N₂H₄* → NH₂NH* + H* on Mo(110) precovered with 7.1 NH/nm², surface cell area 1.12 nm² | rev-vdW-DF2 (remark: this method missed its lab check on clean surfaces' barriers; the layer has a lower arrangement that the search missed; the layer rearranges into a higher form than its reference, and a lower one may exist; the search may have missed a lower arrangement of the layer) | activation barrier relative to the adsorbed reactant 0.60 eV | ΔΔE_TS (covered − clean, each vs. gas phase) 0.70 eV
elementary step SiHCH₂CHCH₂* → CH₂CHCH₂* + SiH* on Ni-terminated δ-phase Ni₂Si(100) (b < a < c setting) | RPBE//rev-vdW-DF2 | activation barrier relative to the adsorbed reactant 0.72 eV
CH₃N(a) → CH₃(a) + N(a) on the W(110) facet | rev-vdW-DF2 (remark: this method missed its lab check) | activation barrier relative to the adsorbed reactant 1.59 eV
loss of F from Al(CH₃CH(CH₂)CH₃)3F* to form Al(CH₃CH(CH₂)CH₃)3* + F* on the Al-terminated (110) facet of γ-phase TiAl | rev-vdW-DF2 (remark: this method missed its lab check; only an estimate, as no saddle converged) | activation barrier relative to the adsorbed reactant 1.05 eV
Ta(CH₃CH(CH₂)CH₃)I4* → TaI₄* + CH₃CH(CH₂)CH₃* on the Al-terminated Al₃Ta(110) surface | optB88-vdW//rev-vdW-DF2 (remark: the same calculation in rev-vdW-DF2 missed its lab check) | activation barrier relative to the adsorbed reactant 0.13 eV
the reaction Mo(PF3)* → Mo* + PF3* on Si-terminated tetragonal MoSi2(112) | rev-vdW-DF2 (remark: this method missed its lab check) | activation barrier relative to the adsorbed reactant 1.36 eV
reaction Ru(CH3C(O)CHC(CH2)O)(acac)(CO)2* → Ru(acac)(CO)2* + CH3C(O)CHC(CH2)O* on Ru(10-15), acac: acetylacetonate | RPBE//rev-vdW-DF2 (remark: the barrier may be far too high, as the path may not begin at the reactant's lowest pose) | activation barrier relative to the adsorbed reactant 0.34 eV
MoBr* dissociation to Mo* and Br* on the Si-terminated Mo₃Si(110) surface | optB88-vdW//rev-vdW-DF2 (remark: the same calculation in rev-vdW-DF2 missed its lab check; the top lies below the separated reactants or products) | activation barrier relative to the adsorbed reactant 0.86 eV
dissociative step NiCl → Ni + Cl with all species adsorbed on Ni/Si-terminated NiSi(111) | r2SCAN+rVV10//rev-vdW-DF2 (remark: the same calculation in rev-vdW-DF2 missed its lab check; the saddle has no imaginary mode on a rigid slab; the surface itself rearranges; the barrier may be too low, as DFT didn't follow the whole path) | activation barrier relative to the adsorbed reactant 0.83 eV
the reaction cyclo[CCCHCHCH]* → CCHCHCHC* on Sc/Si-terminated ScSi(010) (axes c < a < b) | r2SCAN+rVV10//rev-vdW-DF2 (remark: the same calculation in rev-vdW-DF2 missed its lab check) | activation barrier relative to the adsorbed reactant 1.09 eV
reaction Cu(P(CH3)3)(acac)* → Cu(P(CH3)3)* + acac* on Cu(111), acac: acetylacetonate | r2SCAN+rVV10//rev-vdW-DF2 (remark: the same calculation in rev-vdW-DF2 missed its lab check) | activation barrier relative to the adsorbed reactant 0.33 eV | apparent activation energy relative to the gas-phase reactant -2.01 eV
HCO(a) → CO(a) + H(a) on the Ni(111) facet | r2SCAN+rVV10//rev-vdW-DF2 (remark: the same calculation in rev-vdW-DF2 missed its lab check) | activation barrier relative to the adsorbed reactant 0.16 eV
the reaction CH2OH* → HCHO* + H* on Si-terminated IrSi(011) (axes b < a < c) | RPBE//rev-vdW-DF2 | activation barrier relative to the adsorbed reactant 0.52 eV
surface reaction SiH₂F_ads → SiHF_ads + H_ads on Ti₅Si₃(0001), Si/Ti termination | RPBE//rev-vdW-DF2 (remark: the program warned about an electronic state) | activation barrier relative to the adsorbed reactant 0.75 eV
reaction NbCp(CO)2* → NbCp(CO)* + CO* on Si-terminated NbSi2(10-12) | optB88-vdW//rev-vdW-DF2 (remark: the same calculation in rev-vdW-DF2 missed its lab check; the surface itself rearranges) | activation barrier relative to the adsorbed reactant 0.43 eV
RhCl(CO)(a) → Rh(CO)(a) + Cl(a) on RhAl(110)-Al/Rh | r2SCAN+rVV10//rev-vdW-DF2 (remark: the same calculation in rev-vdW-DF2 missed its lab check) | activation barrier relative to the adsorbed reactant 0.63 eV
the reaction CHCHCCHC* → CHCCCHC* + H* on Si-terminated C49-TiSi2(021) (axes a < c < b) | rev-vdW-DF2 (remark: this method missed its lab check; the saddle has no imaginary mode on a rigid slab) | activation barrier relative to the adsorbed reactant 1.91 eV
reaction Al(N(CH3)2)2(Me-amd)* → Al(N(CH3)2)(Me-amd)* + N(CH3)2* on Al-terminated θ-CuAl2(001), Me-amd: N,N'-dimethylacetamidinate | optB88-vdW//rev-vdW-DF2 (remark: the same calculation in rev-vdW-DF2 missed its lab check) | activation barrier relative to the adsorbed reactant 1.09 eV | apparent activation energy relative to the gas-phase reactant -1.59 eV
splitting of CHCC* into CH* + C2* on the mixed cobalt/silicon-terminated CoSi₂(110) surface | rev-vdW-DF2 (remark: this method missed its lab check) | activation barrier relative to the adsorbed reactant 1.64 eV
decomposition step of surface-bound cyclic CCH(O)CH₂CH₂CCHCH₂CH₂ to cyclic CCH(O)CH₂CH₂CCHCH₂CH plus adsorbed H on Rh(211) | rev-vdW-DF2 (remark: this method missed its lab check) | activation barrier relative to the adsorbed reactant 0.23 eV
surface reaction SiClI_ads → SiCl_ads + I_ads on CoSi(100), Co/Si termination | optB88-vdW//rev-vdW-DF2 (remark: the same calculation in rev-vdW-DF2 missed its lab check) | activation barrier relative to the adsorbed reactant 0.18 eV
dissociation of adsorbed CN into C* and N* on Ir(111) | rev-vdW-DF2 (remark: this method missed its lab check) | activation barrier relative to the adsorbed reactant 1.51 eV
reaction Mo(NH2)(Cp)* → Mo(NH2)* + (Cp)* on Mo/N-terminated β-Mo2N(001) | optB88-vdW//rev-vdW-DF2 (remark: the same calculation in rev-vdW-DF2 missed its lab check; DFT didn't follow the whole path) | activation barrier relative to the adsorbed reactant 1.34 eV
Al(C₂H₅)F* dissociation to AlF* + C₂H₅* on Al₃Ti(110)-Al | RPBE//rev-vdW-DF2 (remark: the top lies below the separated reactants or products) | activation barrier relative to the adsorbed reactant 0.51 eV